Computed values

Compound & Case & Method & Remark & Result \\
\hline
low-density non-crystalline InGaZnO$_4$ (mass density 5.24 g/cm³) & O atom (bonded to 3 In and 1 Ga; 2.50 Å from the defect) at interstitial H (charge -1; as H on metal; nearest metals Ga at 1.6 Å, Zn at 2.4 Å, Zn at 2.4 Å, Zn at 2.8 Å and In at 3.0 Å) & LAK on r2SCAN geometries & such values missed their lab check; a learned potential made the glass; usually not the lowest form at this charge & ¹⁷O NMR quadrupolar coupling parameter C_Q -1.36 MHz \\
amorphous Ga-Zn-O with Ga:Zn = 1:5 & O atom (bonded to 1 Ga and 2 Zn; 2.70 Å from the defect) at interstitial H (charge +1; as a hydroxyl; nearest metals Ga at 2.3 Å, Zn at 2.6 Å, Ga at 2.7 Å, Zn at 2.9 Å and Zn at 3.1 Å) & DFT (r2SCAN) & such values missed their lab check; a learned potential made the glass; the sign means little, as η is near 1 & ¹⁷O NMR quadrupolar coupling parameter C_Q -4.37 MHz; asymmetry parameter of the nuclear quadrupole interaction 0.91 \\
amorphous In-Zn-O with In:Zn = 1:1 & O atom (bonded to 1 In and 3 Zn at 1.95 to 2.15 Å), quenched sample no. 3, free of defects & HSE06 on r2SCAN geometries & such values missed their lab check; a learned potential made the glass & ¹⁷O NMR quadrupolar coupling parameter C_Q 2.87 MHz \\
a-In–Ga–Zn–O with cation ratio In:Ga:Zn = 10:1:1 & O atom (bonded to 4 In at 2.12 to 2.56 Å), quenched sample no. 3, free of defects & HSE06 on r2SCAN geometries & such values missed their lab check; a learned potential made the glass; the sign means little, as η is near 1 & ¹⁷O NMR quadrupolar coupling parameter C_Q -3.67 MHz \\
amorphous In-Ga-Zn oxide (In:Ga:Zn = 4:1:1) & O atom (bonded to 3 In and 1 Zn; to 2 In and 1 Zn without the defect; 3.87 Å from the defect) at an O vacancy holding two H (charge +2; as one H on metal and a hydroxyl; the missing O was bonded to 3 In and 1 Zn; nearest metals Zn at 1.9 Å, In at 2.1 Å, In at 2.2 Å, In at 2.4 Å and In at 3.6 Å) & LAK on r2SCAN geometries & such values missed their lab check; a learned potential made the glass & ¹⁷O NMR quadrupolar coupling parameter C_Q -1.65 MHz \\
a-In–Ga–Zn–O with cation ratio In:Ga:Zn = 5:1:6 & O atom (bonded to 1 In and 2 Zn; 3.68 Å from the defect) at interstitial H (charge +1; as a hydroxyl; nearest metals Zn at 2.5 Å, In at 2.6 Å, In at 2.7 Å, In at 3.1 Å and Ga at 3.2 Å) & DFT (r2SCAN) & such values missed their lab check; a learned potential made the glass & ¹⁷O NMR quadrupolar coupling parameter C_Q 4.74 MHz; asymmetry parameter of the nuclear quadrupole interaction 0.12 \\
a-In–Ga–Zn–O with cation ratio In:Ga:Zn = 1:1:2 & O atom (bonded to 1 In, 1 Ga and 1 Zn at 1.86 to 2.19 Å), quenched sample no. 4, free of defects & LAK on r2SCAN geometries & such values missed their lab check; a learned potential made the glass; the sign means little, as η is near 1 & ¹⁷O NMR quadrupolar coupling parameter C_Q -2.90 MHz \\
a-In–Ga–Zn–O with cation ratio In:Ga:Zn = 2:1:2 & O atom (neighbours Ga at 1.80 Å (which has 4 O), Zn at 2.04 Å (5 O), In at 2.07 Å (6 O); 2.8 Å from the defect) at interstitial H (charge -1; as H on metal; nearest metals Zn at 1.7 Å, In at 1.8 Å, In at 2.4 Å, In at 3.1 Å and Zn at 3.6 Å) & HSE06 on r2SCAN geometries & such values missed their lab check; a learned potential made the glass; usually not the lowest form at this charge & ¹⁷O NMR quadrupolar coupling parameter C_Q -4.37 MHz; asymmetry parameter of the nuclear quadrupole interaction 0.65 \\
a-In–Ga–Zn–O with cation ratio In:Ga:Zn = 3:1:1 & O atom (bonded to 3 In and 1 Zn at 1.93 to 2.37 Å), quenched sample no. 2, free of defects & LAK on r2SCAN geometries & such values missed their lab check; a learned potential made the glass & ¹⁷O NMR quadrupolar coupling parameter C_Q 1.63 MHz \\
amorphous In-Zn-O with In:Zn = 1:3 & O atom (bonded to 1 In and 3 Zn; 2.87 Å from the defect) at interstitial H (charge -1; as H on metal; nearest metals Zn at 1.6 Å, Zn at 1.8 Å, Zn at 1.8 Å, Zn at 2.5 Å and Zn at 3.3 Å) & HSE06 on r2SCAN geometries & such values missed their lab check; a learned potential made the glass; usually not the lowest form at this charge & ¹⁷O NMR quadrupolar coupling parameter C_Q 3.35 MHz \\
amorphous Ga-Zn-O with Ga:Zn = 2:1 & O atom (bonded to 3 Ga; 2.38 Å from the defect) at an O vacancy (charge +2; the missing O was bonded to 3 Ga; nearest metals Ga at 2.2 Å, Ga at 2.2 Å, Ga at 2.8 Å, Ga at 3.3 Å and Zn at 3.4 Å) & HSE06 on r2SCAN geometries & such values missed their lab check; a learned potential made the glass; includes a lasting rearrangement of the glass & ¹⁷O NMR quadrupolar coupling parameter C_Q 5.79 MHz \\
amorphous In-Ga-O with In:Ga = 1:5 & O atom (bonded to 3 Ga; 3.80 Å from the defect) at interstitial H (charge -1; as H on metal; nearest metals Ga at 1.7 Å, Ga at 1.8 Å, Ga at 2.3 Å, Ga at 2.8 Å and In at 3.3 Å) & HSE06 on r2SCAN geometries & such values missed their lab check; a learned potential made the glass; usually not the lowest form at this charge & ¹⁷O NMR quadrupolar coupling parameter C_Q 5.62 MHz \\
amorphous In-Ga-Zn oxide (In:Ga:Zn = 3:1:2) & O atom (bonded to 1 In, 1 Ga and 2 Zn; to 1 In, 1 Ga and 1 Zn without the defect; 2.77 Å from the defect) at an O vacancy holding two H (charge +2; as one H on metal and a hydroxyl; the missing O was bonded to 1 In, 1 Ga and 2 Zn; nearest metals Zn at 1.7 Å, Ga at 2.0 Å, Zn at 2.1 Å, In at 3.0 Å and Ga at 3.4 Å) & HSE06 on r2SCAN geometries & such values missed their lab check; a learned potential made the glass; includes a lasting rearrangement of the glass & ¹⁷O NMR quadrupolar coupling parameter C_Q -2.52 MHz \\
amorphous In-Ga-Zn oxide (In:Ga:Zn = 1:3:2) & O atom (bonded to 1 Ga and 2 Zn at 1.79 to 1.97 Å), defect-free, quenched sample 7 & LAK on r2SCAN geometries & such values missed their lab check; a learned potential made the glass & ¹⁷O NMR quadrupolar coupling parameter C_Q 4.76 MHz \\
amorphous In-Ga oxide (In:Ga = 3:1) & O atom (bonded to 1 In and 2 Ga; 3.87 Å from the defect) at an O vacancy holding one H (charge -1; as H on metal; the missing O was bonded to 3 In and 1 Ga; nearest metals Ga at 1.3 Å, In at 1.7 Å, In at 2.6 Å, In at 2.6 Å and In at 3.7 Å) & LAK on r2SCAN geometries & such values missed their lab check; a learned potential made the glass; metals trap two of the electrons, and in HSE06 such forms are almost never as stable as charge +1 & ¹⁷O NMR quadrupolar coupling parameter C_Q 5.41 MHz \\
a-In–Ga–Zn–O with cation ratio In:Ga:Zn = 4:2:3 & O atom (bonded to 1 In and 2 Ga; 2.60 Å from the defect) at an O vacancy holding one H (charge -1; as H on metal; the missing O was bonded to 1 In, 1 Ga and 2 Zn; nearest metals Zn at 1.6 Å, In at 2.0 Å, In at 2.2 Å, Zn at 2.3 Å and Ga at 3.0 Å) & DFT (r2SCAN) & such values missed their lab check; a learned potential made the glass; it may ionize in a larger cell; metals trap two of the electrons, and in HSE06 such forms are almost never as stable as charge +1 & ¹⁷O NMR quadrupolar coupling parameter C_Q 5.12 MHz; asymmetry parameter of the nuclear quadrupole interaction 0.39 \\
a-In–Ga–Zn–O with cation ratio In:Ga:Zn = 2:2:1 & O atom (bonded to 2 In and 1 Ga; 3.92 Å from the defect) at interstitial H (charge -1; as H on metal; nearest metals In at 1.9 Å, In at 1.9 Å, Zn at 3.0 Å, Ga at 3.3 Å and In at 3.4 Å) & LAK on r2SCAN geometries & such values missed their lab check; a learned potential made the glass; usually not the lowest form at this charge & ¹⁷O NMR quadrupolar coupling parameter C_Q -3.47 MHz \\
amorphous In-Ga-Zn oxide (In:Ga:Zn = 1:2:1) & O atom (bonded to 2 In, 1 Ga and 1 Zn; to 1 In, 1 Ga and 1 Zn without the defect; 2.54 Å from the defect) at an O vacancy (charge 0; the missing O was bonded to 1 In, 2 Ga and 1 Zn; nearest metals Ga at 1.6 Å, In at 1.6 Å, Zn at 1.9 Å, Ga at 3.2 Å and Ga at 3.2 Å) & DFT (r2SCAN) & such values missed their lab check; a learned potential made the glass; includes a lasting rearrangement of the glass & ¹⁷O NMR quadrupolar coupling parameter C_Q 2.64 MHz; asymmetry parameter of the nuclear quadrupole interaction 0.39 \\
amorphous In-Ga-Zn oxide (In:Ga:Zn = 1:3:6) & O atom (bonded to 1 In, 1 Ga and 2 Zn at 1.90 to 2.19 Å), defect-free, quenched sample 1 & LAK on r2SCAN geometries & such values missed their lab check; a learned potential made the glass & ¹⁷O NMR quadrupolar coupling parameter C_Q 1.58 MHz \\
amorphous Ga-Zn-O with Ga:Zn = 1:2 & O atom (bonded to 1 Ga and 2 Zn; 3.24 Å from the defect) at an O vacancy (charge 0; the missing O was bonded to 1 Ga and 2 Zn; nearest metals Zn at 1.4 Å, Ga at 1.5 Å, Zn at 2.2 Å, Ga at 3.2 Å and Ga at 3.5 Å) & DFT (r2SCAN) & such values missed their lab check; a learned potential made the glass & ¹⁷O NMR quadrupolar coupling parameter C_Q 4.57 MHz; asymmetry parameter of the nuclear quadrupole interaction 0.31 \\
amorphous In-Zn oxide (In:Zn = 5:1) & O atom (bonded to 2 In and 1 Zn; 2.73 Å from the defect) at interstitial H (charge +1; as a hydroxyl; nearest metals In at 2.4 Å, Zn at 2.5 Å, In at 2.6 Å, Zn at 2.9 Å and In at 3.2 Å) & LAK on r2SCAN geometries & such values missed their lab check; a learned potential made the glass; the sign means little, as η is near 1 & ¹⁷O NMR quadrupolar coupling parameter C_Q -4.31 MHz \\
a-In–Ga–Zn–O with cation ratio In:Ga:Zn = 1:1:4 & O atom (bonded to 1 In, 1 Ga and 1 Zn; 3.46 Å from the defect) at interstitial H (charge -1; as H on metal; nearest metals In at 1.8 Å, In at 2.0 Å, Zn at 3.0 Å, Zn at 3.0 Å and Zn at 3.2 Å) & DFT (r2SCAN) & such values missed their lab check; a learned potential made the glass; usually not the lowest form at this charge; includes a lasting rearrangement of the glass & ¹⁷O NMR quadrupolar coupling parameter C_Q 4.87 MHz; asymmetry parameter of the nuclear quadrupole interaction 0.64 \\
amorphous In-Ga-O with In:Ga = 1:1 & O atom (bonded to 2 In and 2 Ga; 3.45 Å from the defect) at an O vacancy holding two H (charge +2; as one H on metal and a hydroxyl; the missing O was bonded to 1 In and 2 Ga; nearest metals Ga at 1.6 Å, In at 2.1 Å, Ga at 2.7 Å, Ga at 3.0 Å and In at 3.2 Å) & HSE06 on r2SCAN geometries & such values missed their lab check; a learned potential made the glass & ¹⁷O NMR quadrupolar coupling parameter C_Q 2.85 MHz \\
amorphous In-Ga oxide (In:Ga = 2:1) & O atom (bonded to 1 In and 2 Ga; 3.33 Å from the defect) at interstitial H (charge -1; as a hydroxyl; nearest metals In at 2.4 Å, In at 2.6 Å, In at 2.7 Å, In at 2.8 Å and Ga at 3.1 Å) & LAK on r2SCAN geometries & such values missed their lab check; a learned potential made the glass; metals trap two of the electrons, and in HSE06 such forms are almost never as stable as charge +1 & ¹⁷O NMR quadrupolar coupling parameter C_Q 4.68 MHz \\
amorphous Ga2O3 & O atom (bonded to 4 Ga at 1.93 to 2.17 Å), defect-free, quenched sample 3 & HSE06 on r2SCAN geometries & such values missed their lab check; a learned potential made the glass & ¹⁷O NMR quadrupolar coupling parameter C_Q 3.46 MHz \\
amorphous In-Zn-O with In:Zn = 1:2 & O atom (bonded to 3 In and 1 Zn; 3.22 Å from the defect) at an O vacancy (charge 0; the missing O was bonded to 3 In and 1 Zn; nearest metals In at 1.2 Å, Zn at 2.1 Å, In at 2.3 Å, In at 3.1 Å and In at 3.2 Å) & HSE06 on r2SCAN geometries & such values missed their lab check; a learned potential made the glass; the structure isn't a minimum in HSE06; the sign means little, as η is near 1 & ¹⁷O NMR quadrupolar coupling parameter C_Q -1.64 MHz \\